Computed values

At the DFT-r2SCAN level, rhombohedral Bi$_2$Te$_3$ shows a net magnetic moment μ of 0.00 μB per atom.